DFT results

Zr3Ni3PdAs4 [Pm]; r2SCAN; per-atom electron population of the occupied As(4s) states 1.6; normalized first moment of the occupied As 4s projected density of states about EF -12.11 eV; per-atom electron population of the occupied As(4p) states 3.8; normalized first moment of the occupied As 4p projected density of states about EF -4.27 eV
tetragonal Ag2CdTiS4 [I-42m, tetragonal]; r2SCAN; per-atom electron population of the occupied S(3p) states 4.9; DOS-weighted average of E − E_VBM over occupied S 3p states -2.85 eV
MgZn3Al2 [C2/c]; r2SCAN; per-atom electron population of the occupied Zn(3d) states 10; normalized first moment of the occupied Zn 3d projected density of states about EF -7.79 eV; per-atom electron population of the occupied Al(3p) states 3.1; normalized first moment of the occupied Al 3p projected density of states about EF -3.91 eV
triclinic Tm2Cu(SO4)2(TeO3)2 [P-1, triclinic]; r2SCAN+U; per-atom electron population of the occupied Te(5p) states 1.9; DOS-weighted average of E − E_VBM over occupied Te 5p states -3.99 eV; per-atom electron population of the occupied S(3p) states 1.2; DOS-weighted average of E − E_VBM over occupied S 3p states -6.60 eV; per-atom electron population of the occupied O(2p) states 4.9; DOS-weighted average of E − E_VBM over occupied O 2p states -2.94 eV
YbCd3O4 [Cmmm]; r2SCAN; per-atom electron population of the occupied O(2p) states 5.2; normalized first moment of the occupied O 2p projected density of states about EF -5.01 eV
tetragonal WCr2Ni9 [P4/mmm, tetragonal]; r2SCAN; per-atom electron population of the occupied W(5d) states 5.1; normalized first moment of the occupied W 5d projected density of states about EF -4.13 eV; per-atom electron population of the occupied Cr(3d) states 5.1; normalized first moment of the occupied Cr 3d projected density of states about EF -2.25 eV; per-atom electron population of the occupied Ni(3d) states 8.8; normalized first moment of the occupied Ni 3d projected density of states about EF -2.34 eV
monoclinic Au8In3Ge2 [C2/m, monoclinic]; r2SCAN; per-atom electron population of the occupied Ge(4s) states 1.6; normalized first moment of the occupied Ge 4s projected density of states about EF -8.57 eV; per-atom electron population of the occupied Ge(4p) states 2.8; normalized first moment of the occupied Ge 4p projected density of states about EF -3.89 eV
orthorhombic CsErSiS4 [P2_12_12_1, orthorhombic]; r2SCAN+rVV10; per-atom electron population of the occupied Cs(5p) states 6.0; DOS-weighted average of E − E_VBM over occupied Cs 5p states -7.37 eV; per-atom electron population of the occupied Er(5d) states 1.7; per-atom electron population of the occupied Si(3p) states 2.2; per-atom electron population of the occupied S(3p) states 4.8; DOS-weighted average of E − E_VBM over occupied S 3p states -1.82 eV
La4SeS3 [Cmmm]; r2SCAN+rVV10; per-atom electron population of the occupied La(5d) states 2.1; per-atom electron population of the occupied La(4f) states 0.2; normalized first moment of the occupied La 4f projected density of states about EF -2.42 eV; per-atom electron population of the occupied Se(4p) states 4.4; normalized first moment of the occupied Se 4p projected density of states about EF -4.34 eV; per-atom electron population of the occupied S(3p) states 4.5
Bi4Sb3Te [Pm]; r2SCAN+rVV10; per-atom electron population of the occupied Bi(6s) states 1.9; normalized first moment of the occupied Bi 6s projected density of states about EF -11.28 eV; per-atom electron population of the occupied Bi(6p) states 2.9; normalized first moment of the occupied Bi 6p projected density of states about EF -3.46 eV; per-atom electron population of the occupied Sb(5s) states 1.8; normalized first moment of the occupied Sb 5s projected density of states about EF -9.36 eV
cubic Co2TaAl [Fm-3m, cubic]; r2SCAN; per-atom electron population of the occupied Co(3d) states 7.9; normalized first moment of the occupied Co 3d projected density of states about EF -2.35 eV; per-atom electron population of the occupied Ta(5d) states 4.1; normalized first moment of the occupied Ta 5d projected density of states about EF -3.14 eV; per-atom electron population of the occupied Al(3p) states 2.6; normalized first moment of the occupied Al 3p projected density of states about EF -3.66 eV
tetragonal CrRh6Cu [P4/mmm, tetragonal]; r2SCAN; per-atom electron population of the occupied Cr(3d) states 4.9; normalized first moment of the occupied Cr 3d projected density of states about EF -2.41 eV; per-atom electron population of the occupied Rh(4d) states 8.2; normalized first moment of the occupied Rh 4d projected density of states about EF -2.94 eV; per-atom electron population of the occupied Cu(3d) states 9.7; normalized first moment of the occupied Cu 3d projected density of states about EF -2.74 eV
monoclinic LaPd9Cu3 [C2/m, monoclinic]; r2SCAN; per-atom electron population of the occupied Cu(3d) states 9.7; normalized first moment of the occupied Cu 3d projected density of states about EF -2.26 eV
tetragonal LaRhAl4Si2 [P4/mmm, tetragonal]; r2SCAN; per-atom electron population of the occupied Al(3p) states 2.0; normalized first moment of the occupied Al 3p projected density of states about EF -3.99 eV; per-atom electron population of the occupied Si(3p) states 2.9; normalized first moment of the occupied Si 3p projected density of states about EF -3.86 eV
hexagonal Ti4SnPN2 [P-6m2, hexagonal]; r2SCAN; per-atom electron population of the occupied P(3p) states 3.7; normalized first moment of the occupied P 3p projected density of states about EF -3.80 eV; per-atom electron population of the occupied N(2p) states 4.1; normalized first moment of the occupied N 2p projected density of states about EF -5.59 eV
Hf2RuPd [Fm-3m]; r2SCAN; per-atom electron population of the occupied Hf(5d) states 2.9; normalized first moment of the occupied Hf 5d projected density of states about EF -2.99 eV; per-atom electron population of the occupied Ru(4d) states 7.4; normalized first moment of the occupied Ru 4d projected density of states about EF -2.79 eV; per-atom electron population of the occupied Pd(4d) states 9.2; normalized first moment of the occupied Pd 4d projected density of states about EF -4.23 eV
tetragonal BaPd2Ga2 [I4/mmm, tetragonal]; r2SCAN; per-atom electron population of the occupied Ba(5p) states 5.9; normalized first moment of the occupied Ba 5p projected density of states about EF -13.62 eV; per-atom electron population of the occupied Pd(4d) states 9.3; normalized first moment of the occupied Pd 4d projected density of states about EF -3.29 eV; per-atom electron population of the occupied Ga(4s) states 1.4; normalized first moment of the occupied Ga 4s projected density of states about EF -6.26 eV
Ti2V4Ge3C3 [C2/c]; r2SCAN; per-atom electron population of the occupied Ge(4p) states 2.9; normalized first moment of the occupied Ge 4p projected density of states about EF -3.72 eV; per-atom electron population of the occupied C(2p) states 3.3; normalized first moment of the occupied C 2p projected density of states about EF -4.35 eV
tetragonal MgInSn2 [P4/mmm, tetragonal]; r2SCAN; per-atom electron population of the occupied In(5s) states 1.5; normalized first moment of the occupied In 5s projected density of states about EF -4.14 eV; per-atom electron population of the occupied In(5p) states 1.5; normalized first moment of the occupied In 5p projected density of states about EF -4.24 eV; per-atom electron population of the occupied Sn(5s) states 1.7; normalized first moment of the occupied Sn 5s projected density of states about EF -6.79 eV
monoclinic CoFe2PaO6 [Pc, monoclinic]; r2SCAN+U; per-atom electron population of the occupied Pa(5f) states 1.5; DOS-weighted average of E − E_VBM over occupied Pa 5f states -3.35 eV; per-atom electron population of the occupied O(2p) states 4.9; DOS-weighted average of E − E_VBM over occupied O 2p states -3.94 eV
orthorhombic Ti3CSb [Cmcm, orthorhombic]; r2SCAN; per-atom electron population of the occupied Ti(3d) states 2.9; normalized first moment of the occupied Ti 3d projected density of states about EF -2.07 eV; per-atom electron population of the occupied C(2p) states 3.4; normalized first moment of the occupied C 2p projected density of states about EF -3.56 eV; per-atom electron population of the occupied Sb(5s) states 1.5; normalized first moment of the occupied Sb 5s projected density of states about EF -10.53 eV
monoclinic CsBeSbTe3 [P2_1/m, monoclinic]; r2SCAN+rVV10; per-atom electron population of the occupied Cs(5p) states 6.0; DOS-weighted average of E − E_VBM over occupied Cs 5p states -8.98 eV; per-atom electron population of the occupied Sb(5s) states 1.9; DOS-weighted average of E − E_VBM over occupied Sb 5s states -8.38 eV; per-atom electron population of the occupied Sb(5p) states 2.6; per-atom electron population of the occupied Te(5s) states 1.7
trigonal Ca9Sb3N2 [P-3m1, trigonal]; r2SCAN+rVV10; per-atom electron population of the occupied Sb(5s) states 1.8; normalized first moment of the occupied Sb 5s projected density of states about EF -10.28 eV; per-atom electron population of the occupied Sb(5p) states 4.9; normalized first moment of the occupied Sb 5p projected density of states about EF -3.46 eV; per-atom electron population of the occupied N(2p) states 4.9; normalized first moment of the occupied N 2p projected density of states about EF -3.51 eV
orthorhombic V7Al [Cmmm, orthorhombic]; r2SCAN; per-atom electron population of the occupied V(3d) states 4.0; normalized first moment of the occupied V 3d projected density of states about EF -1.39 eV; per-atom electron population of the occupied Al(3p) states 2.7; normalized first moment of the occupied Al 3p projected density of states about EF -2.69 eV